With MACE-MPA-0 (machine-learned potential), we obtain for FeCo9 (P-6m2) (at 6 GPa) a volume of 10.7 Å³/atom.
Calculations on SrCaHfIrO6 (I-4) with DFT-PBEsol yield a volume of 12.4 Å³/atom.
With optB88-vdW, we obtain for Br2KTl (P-3m1) a volume of 36.2 Å³/atom.
With DFT-PBE, we obtain for ordered InP0.2As0.4Sb0.4 (Imm2) ((001) in-plane biaxial strain of +1.5%) a volume of 32.0 Å³/atom.
With PBE+D3(BJ), we obtain for CaI6Pb2 (P3m1) a volume of 41.0 Å³/atom.
Calculations on Hf2Ta3Nb2C7 (I4mm) (+2% biaxial strain in the (001) plane) with MACE-MPA-0 (machine-learned potential) yield a volume of 12.0 Å³/atom.
With DFT-PBE, we obtain for HgMnSTe (P4/mmm) (under 1.5 GPa) a volume of 23.4 Å³/atom.
With DFT (LDA), we obtain for Fe5Pt3Ni2 (P2/m) a volume of 12.1 Å³/atom.